Simulation summary

- Zr4GaSnC2 (space group P-6m2): HSE06 (remark: without LO-TO splitting) highest optical phonon frequency at Γ 580 cm-1
- Mn2GeSe4 (space group Cmmm), at the lattice parameters of Mn2SnSe4: r²SCAN (remark: without LO-TO splitting) highest optical phonon frequency at Γ 238 cm-1